DFT results

PBEsol ΔSCF on r2SCAN+rVV10 geometries gives a surface Ta atom (bonded to 5 N, and to Cl of the adsorbate; 0.6 Å below the adsorbate-free surface's top heavy atom; one of 3 alike) beside intact adsorbed SiCl4 on distorted cubic TaN(100) without adsorbates (adsorbate coverage of 0.65 per nm²) (remark: its lab check passed, but had no case like this; the thin slab distorts; the surface is metastable, as it has a lower form; partly dissociated, with a bond stretched by over 18%; the slab is probably too thin, so it may be 0.4 eV off; its calibration, in a metal, may not carry over; at best metastable, as a reacted form is lower) a binding energy of the Ta 4f7/2 photoemission line (zero at the Fermi level, calibrated using one measured line) of 23.73 eV. RPBE ΔSCF on r2SCAN+rVV10 geometries predicts that a surface Ta atom (bonded to 10 Ta, and to Cl of the adsorbate; 0.1 Å above the adsorbate-free surface's top heavy atom; one of 9 alike) beside the adsorbed product of the step TaCl5 → TaCl4* + Cl* on pristine Ta(110) (adsorbate coverage of 0.81 per nm²) (remark: its lab check passed, but had no case like this; the product may have lower forms) has a binding energy of the Ta 4f7/2 photoemission line (zero at the Fermi level, calibrated using one measured line) of 22.12 eV and a Ta 4f7/2 core-level shift with respect to the substrate line of 0.55 eV.